First-principles data

With HSE06+D3, we obtain for orthorhombic Li2HgSBr2 [Cmc2_1, No. 36] a theoretical E_gap of 4.58 eV. With HSEsol, we obtain for calcium magnesium metasilicate diopside an E_f of -3.13 eV/atom. Experiment gives CaMgSi2O6 (C2/c) a formation enthalpy of -3210.8 kJ/mol, or -3.3277 eV/atom (diopside, 298.15 K). With HSE06, we obtain for Cd3BeTe4 [I-42m] a theoretical E_gap of 1.98 eV. With r2SCAN, we obtain for SmRh4Sn6 [I-42m] an average formation energy E_f for a vacancy set of 0.97 eV.